compound	symmetry	case	theory	remark	result
BCLi₆Pr₂	C2/m	-	r2SCAN+rVV10	4f levels left out	calculated band gap E_g 0.00 eV
Ca2La2Cu4O9	C2/m	-	r2SCAN+rVV10	-	mean atomic volume 12.8 Å3/atom
K3TiS4	Pmm2	-	r2SCAN+rVV10	-	magnetization M 0.00 μB per atom
ClSbTe	P3m1	-	r²SCAN	-	formation energy from the elements -0.53 eV atom⁻¹
Cr₃CsTe₃	P6₃/m	-	GGA-PBE	-	formation energy from the elements -0.40 eV atom⁻¹
Ta6Cu4Al3	C2/m	-	GGA-PBE	-	mean atomic volume 15.2 Å3/atom
AcSI	R-3m	start: r²SCAN	G0W0@r2SCAN	-	lowest direct r2SCAN+G0W0 bandgap 4.97 eV; offset of the smallest direct gap above the band gap in G0W0 starting from r2SCAN 0.12 eV
K2CmF6	Immm	-	r²SCAN	-	mean atomic volume 16.7 Å3/atom
CsHSO₄ (caesium hydrogen sulfate)	P2₁	-	HSE	-	calculated band gap E_g 7.65 eV
MnGeTe2	Pmn21	-	r2SCAN+rVV10	-	crystal density 5.54 g/cm³; energy relative to the most stable decomposition products 29 meV atom⁻¹; E_coh 3.42 eV atom⁻¹
Fe₃O₁₂PbTi₄	Im3̄	-	r2SCAN+U	-	crystal density 5.89 g/cm³; energy relative to the most stable decomposition products 44 meV atom⁻¹
H₆Li₂MnO₆	P31c	-	r²SCAN	the magnetic order is undecided	magnetization M 0.20 μB per atom
S₂Sr₃Te	P3̄m1	-	r²SCAN	-	calculated band gap E_g 1.79 eV
CoFeO₂	Aem2	-	r²SCAN	-	magnetization M 0.00 μB per atom
half-Heusler CoMnSb	F4̄3m	-	r²SCAN	-	crystal density 7.84 g/cm³; energy relative to the most stable decomposition products 48 meV atom⁻¹; E_coh 3.64 eV atom⁻¹; total density of states (TDOS) at E_F 0.68 per eV per atom
La₂O₉Y₄	C2/m	-	GGA-PBE	-	crystal density 5.71 g/cm³; energy relative to the most stable decomposition products 64 meV atom⁻¹; E_coh 7.02 eV atom⁻¹